First-principles data

Formula  System  Functional  Remark  O 1s binding energy shift in the initial-state approximation, relative to the O mean in the pristine film [eV]  Initial-state O 1s core-level shift (CLS) from the same atom's binding energy in the pristine structure [eV]
amorphous InGaZnO4  O atom (of a hydroxyl; neighbours Ga at 1.84 Å (which has 4 O), In at 2.13 Å (5 O); H at 1.055 Å; 1.05 Å from the defect) at an O vacancy holding two H (charge +2; as one H on metal and a hydroxyl; the missing O was bonded to 3 In; nearest metals In at 2.0 Å, In at 2.1 Å, In at 2.3 Å, Zn at 3.1 Å and In at 3.2 Å)  r2SCAN  not checked against measurements; a learned potential made the glass; without the cell's charged background, about 0.2 eV higher per unit of positive charge; with the core hole its sign may differ  0.59  1.07